ZnLiAl (space group P4mm) by GGA-PBEsol => D(E) averaged from about 0.2 eV below to about 0.2 eV above EF 0.354 states/eV per atom, mean Fermi velocity ⟨vF⟩ 9.139 10⁵ m/s
InGaBP3 (space group P3m1) by GGA-PBEsol => computed min. direct gap 0.212 eV
Ag5CuSn2 (space group Pmm2), -2% biaxial strain parallel to (100) by GGA-PBE => ΔE vs. the undeformed cell 4.553 meV atom⁻¹, half-trace of the in-plane stress tensor (compression negative) -2.195 GPa
Ge2InNbO6 (space group Amm2) by GGA-PBE => average electron effective mass 0.83 m_0